Computed values

Sr6N2OF3 (space group #12), (010) face, 5.6 Å thick layer by PBEsol -> WF 2.38 eV
La2NiGaSi2 (space group Imm2) by MACE-MPA-0 (machine-learned potential) -> volume per atom 21.6 Å³ per atom
Zr2BTe (space group P63/mmc), (11-20) surface, 5.4 Å film by HSE06 -> computed band-gap energy 0.00 eV
Mg5Pd4In4 (space group P-1), neutral B interstitial, 26-atom cell by optB88-vdW -> electronic DOS in a window of about ±0.4 eV centered on the Fermi energy 0.322 states/eV per atom
Ag2Al2SeS3 (space group #5) by HSE06 -> VRH shear modulus G 21.63 GPa, Young's modulus (Voigt–Reuss–Hill average) 58.27 GPa, mixing energy relative to AgAlS2 and AgAlSe2 in the I-42d structure 3.751 meV per atom, Poisson's ratio from the Hill-averaged bulk and shear moduli 0.347, longitudinal sound speed in the polycrystalline material 4.704 km s⁻¹, transverse wave speed cT in a polycrystalline solid 2.276 km s⁻¹
BaNi3P2 (space group #12), (100) face, 6.6 Å thick layer by HSE06 (remark: doubtful: it includes the strain energy of another functional's geometry) -> surface energy per unit area 0.83 J/m2
CrMnCoSi (space group #216) by PBEsol+DMFT -> maximum long-time d-shell magnetic moment in the paramagnetic phase 2.576 μ_B, largest equal-time local magnetic moment of any d shell 2.969 μ_B
HfTiSnSe5S (space group #8) by r2SCAN+D3(BJ) -> mixing energy relative to HfTiSnS6 and HfTiSnSe6 in the Cm structure -3.749 meV per atom